* H/Si(001)-(2×1) with ε∥ = +1.5%, reaction BH3(g) + H* → BH2* + H2(g) (exchange with a surface group; the two bonds swap partners) at a surface Si atom, A = 2.44 nm² per surface cell: HSE06-D3(BJ)//r²SCAN+rVV10 (remark: not checked against measurements; a higher saddle may lie on the way; no saddle was found) activation barrier (from the adsorbed state) 0.83 eV, overall barrier (largest rise from any state to a later one, desorption included) 0.83 eV
* amorphous SiO2 with 4.1 OH per nm², etch step (*O)3SiF + HF(g) + iPrOH(g) → (*O)2SiF2 + *OH + CH3(CH(CH3)(OH))(g) (HF breaking the Si-O back bond, with iPrOH as the proton's relay), at the Si that starts bonded to F at 1.58, O at 1.60, O at 1.61 and O at 1.63 Å, whose 1.61 Å bond breaks, 1.45 nm² cell: HSE06-D3(BJ)//r²SCAN+rVV10 with a ωB97M-V cluster correction (remark: r2SCAN+rVV10 missed its lab check on barriers; one patch of a glass that a learned potential made; one site of one small amorphous model; the reference surface relaxed to a lower form; the surface is metastable, as it has a lower form) activation barrier (from the adsorbed state) 0.85 eV, transition-state energy (relative to the separated reactants) -0.36 eV, reverse barrier (from the adsorbed products) 1.66 eV
* monolayer h-BN, etch step ClF3(g) → ClF2 (near the surface, with no covalent bond to it) + F (on 1 B), where the ClF2 is held as an anion (ClF3 breaking its Cl-F bond), simulation cell of 1.35 nm²: RPBE//r²SCAN+rVV10 (remark: not checked against measurements; a spin crossing wasn't calculated; its electronic state is in doubt) activation barrier (from the adsorbed state) 0.63 eV, transition-state energy (relative to the separated reactants) 0.71 eV, reverse barrier 0.34 eV, overall barrier (largest rise from any state to a later one) 0.71 eV
* otherwise H-passivated Si(001)-2×1 surface, reaction Si2H6(g) → Si2H5* + H* (dissociative adsorption; Si2H5 goes to the Ge atom and H to the Si atom) at the two atoms of one dimer (bare Si and bare Ge), A = 2.36 nm² per surface cell: RPBE//r²SCAN+rVV10 (remark: r2SCAN+rVV10 missed its lab check on barriers) activation barrier (from the adsorbed state) 0.26 eV, transition-state energy (relative to the separated reactants) 0.39 eV, reverse barrier 1.73 eV, overall barrier (largest rise from any state to a later one) 0.39 eV
* hydroxylated monoclinic ZrO2(-111), with 4.5 bridging OH per nm², reaction O-H* + O-Hf(C5H5)(NMe2)2* → (O)2Hf(C5H5)(NMe2)* + HNMe2 (later ligand exchange; following O-H* + HfCp(NMe2)3 → O-Hf(C5H5)(NMe2)2* + HNMe2; the grafted Hf is bonded to two O of the surface), 1.33 nm² cell: r²SCAN+rVV10 (remark: this method missed its lab check on barriers) activation barrier 0.38 eV, reverse barrier (from the adsorbed products) 0.44 eV, overall barrier (largest rise from any state to a later one, desorption included) 0.51 eV
* pristine Ru(0001), reaction MeSH → SMe* + H* (by S-H scission; MeSH = methanethiol), A = 1.01 nm² per cell: RPBE//r²SCAN+rVV10 (remark: r2SCAN+rVV10 missed its lab check on barriers) activation barrier (from the adsorbed state) 0.19 eV, transition-state energy (relative to the separated reactants) -0.52 eV
* a-Si3N4 with an areal density of 4.3 per nm² for NH2 and 4.3 per nm² for NH, reaction Hf(NEtMe)4 → HfC12H32N4* (in which the surface's N-Si bond parts; Hf(NEtMe)4 = tetrakis(ethylmethylamido)hafnium), A = 2.33 nm² per cell: ωB97M-V//r²SCAN+rVV10 (remark: r2SCAN+rVV10 missed its lab check on barriers; its edge-sharing tetrahedra may be unusually reactive; one patch of a glass that a learned potential made; other bonds change too; the slab has a lower form) activation barrier (from the adsorbed state) 1.41 eV, transition-state energy (relative to the separated reactants) 0.03 eV